Simulation summary

| Compound | Symmetry | Theory | Result |
|---|---|---|---|
| ordered WS0.5Se1.5 | P3m1, no. 156 | HSE06@PBE | computed bandgap 1.4 eV |
| ordered Ge0.5Sn2.5N4 | I-4, no. 82 | LDA | CBM effective mass 0.09 m0 |